formula  space group  theory  result
Ti2PdPtCu2Al2  P-4m2  r2SCAN  ⟨V_Bader⟩(Ti) 9.7 Å3; ⟨V_Bader⟩(Pd) 22.8 Å3; ⟨V_Bader⟩(Pt) 26.0 Å3; ⟨V_Bader⟩(Cu) 15.1 Å3; ⟨V_Bader⟩(Al) 7.8 Å3
SrNi2Sn  P63/mmc  r2SCAN  ⟨V_Bader⟩(Sr) 20.9 Å3; ⟨V_Bader⟩(Ni) 18.9 Å3; ⟨V_Bader⟩(Sn) 27.6 Å3